Simulation summary

When monoclinic GdCuS2 [P2_1/c] is calculated with r²SCAN+rVV10, the formation energy is -1.61 eV per atom.

When NiTeO3 [Pnma] is calculated with r²SCAN+U+rVV10, the density is 6.74 g/cm³ and the energy above competing phases is 25 meV/atom.